(33-62) symmetric tilt boundary about the [1-100] axis in hexagonal close-packed Ru | r2SCAN (remark: not checked against measurements) | work of separation: 5.23 J/m²
Σ33(441)[1-10] symmetric tilt GB in fcc Cu | RPBE (remark: not checked against measurements; a lower structure may exist; may depend on the cell's size) | work of separation: 1.98 J/m²